Calculated properties

crystal; space group; functional; result
CH8GaN; C2/c; r2SCAN+rVV10 shifted to the HSE06 gap; "refractive index at 589 nm at 5° to the c axis 1.61; index of refraction along b at a wavelength of 589 nm 1.64; principal refractive index at 589 nm (axis close to the bc-plane normal) 1.67"
POF; P21; r2SCAN+rVV10 shifted to the HSE06 gap; "589 nm refractive index along an indicatrix axis inclined at 10° to a 1.60; refractive index at 589 nm at 27° to the c axis 1.70; index of refraction along b at a wavelength of 589 nm 1.75"
CuPS4; C2/c; r2SCAN+rVV10 shifted to the HSE06 gap; "refractive index along the c axis at 589 nm 2.61; index of refraction along b at a wavelength of 589 nm 2.83; refractive index at 589 nm normal to the bc plane 4.01"
CsTlSeO3; P-3m1; r2SCAN shifted to the HSE06 gap; "ordinary refractive index at 589 nm 2.00; refractive index along the c axis at 589 nm 1.91"
Pb4HgBr8; C2/m; r2SCAN shifted to the HSE06 gap with spin–orbit coupling; "589 nm refractive index along an indicatrix axis inclined at 66° to a 2.44; index of refraction along b at a wavelength of 589 nm 2.53; refractive index at 589 nm at 16° to the c axis 2.56"
LiYGe2O6; C2/c; r2SCAN shifted to the HSE06 gap; "refractive index at 589 nm normal to the bc plane 1.74; index of refraction along b at a wavelength of 589 nm 1.76; refractive index along the c axis at 589 nm 1.76"
Na5AgS3; C2/c; r2SCAN shifted to the HSE06 gap; "refractive index at 589 nm normal to the bc plane 2.09; index of refraction along b at a wavelength of 589 nm 2.12; refractive index along the c axis at 589 nm 2.15"
K2Bi2PaS6; C2/m; r2SCAN+rVV10 shifted to the HSE06 gap; "RI (λ = 589 nm, ⊥ ab plane) 2.30; refractive index for 589 nm light polarised parallel to the a-axis 2.65; index of refraction along b at a wavelength of 589 nm 2.67"
C7H10I2N2OSe; P-1; r2SCAN+rVV10 shifted to the HSE06 gap; "index of refraction at 21° to the b-axis for a wavelength of 589 nm 1.67; refractive index at 589 nm at 47° to the c axis 2.00; 589 nm refractive index along an indicatrix axis inclined at 35° to a 2.80"
Cs2LaPuS4; P2/m; r2SCAN+rVV10 shifted to the HSE06 gap; "refractive index (589 nm, nearly ⊥ ab plane) 2.14; 589 nm refractive index along an indicatrix axis inclined at 4° to a 2.30; index of refraction along b at a wavelength of 589 nm 2.35"
RbMgHF2; P4/mmm; r2SCAN shifted to the HSE06 gap; "ordinary refractive index at 589 nm 1.55; refractive index along the c axis at 589 nm 1.58"
SrCa2I6; C2/m; r2SCAN+rVV10 shifted to the HSE06 gap; "refractive index at 589 nm at 38° to the c axis 1.94; index of refraction along b at a wavelength of 589 nm 1.96; 589 nm refractive index along an indicatrix axis inclined at 48° to a 1.96"
K2Pt(CN)4Br2; P21/c; r2SCAN shifted to the HSE06 gap; "refractive index at 589 nm at 3° to the c axis 1.75; principal refractive index at 589 nm (axis close to the bc-plane normal) 1.81; index of refraction along b at a wavelength of 589 nm 2.00"
KAs4O6At; P6/mmm; r2SCAN+rVV10 shifted to the HSE06 gap; "ordinary refractive index at 589 nm 2.30; refractive index along the c axis at 589 nm 2.09"
C14H30CoN2O16; P-1; r2SCAN+U+rVV10 shifted to the HSE06 gap; "index of refraction at 33° to the b-axis for a wavelength of 589 nm 1.58; refractive index at 589 nm at 38° to the c axis 1.74; index of refraction at 57° to the b-axis for a wavelength of 589 nm 1.76"
KTlBa2F8; P2/m; r2SCAN shifted to the HSE06 gap; "589 nm refractive index along an indicatrix axis inclined at 28° to a 1.52; refractive index at 589 nm at 33° to the c axis 1.55; index of refraction along b at a wavelength of 589 nm 1.55"